crystal & space group & method & remark & average electron effective mass [m_0] \\
\hline
CsLiO4Se & F-43m & r2SCAN & - & 0.63 \\
As3B7P2Sb2 & R3m & PBEsol & doubtful: the gap is so narrow that the bands may be inverted & 0.33 \\
RbAgBr2 & P4/nmm & mBEEF & - & 0.33 \\
In2Te5 & I4/m & PBEsol & - & 0.30 \\